1. rhombohedral CdHfO3 (cadmium hafnate) [R-3]: r²SCAN mean atomic volume 13 Å³ per atom
2. monoclinic Au4Pd3Ti2 [C2/m]: DFT-LDA mean atomic volume 15 Å³ per atom
3. Hf11TiN16 [Pm]: r²SCAN mean atomic volume 12 Å³ per atom
4. monoclinic TiZrSe2S2 [P2/m]: rev-vdW-DF2 mean atomic volume 22 Å³ per atom